Computed values

At the r2SCAN meta-GGA level, N migration by the interstitial mechanism in TiSi in Pnma (remark: not checked against measurements) shows a classical migration barrier in the [010] direction (no zero-point correction) of 0.95 eV and a ZPE-corrected diffusion barrier along [010] of 0.96 eV. At the CCSD(T)//ωB97X-D3(BJ) level, Cl⁻ formation from gaseous ZrF3Cl by electron-induced ion-pair dissociation, leaving ZrF3⁺ (remark: not checked against measurements) shows a 0 K thermochemical threshold energy of 9.49 eV.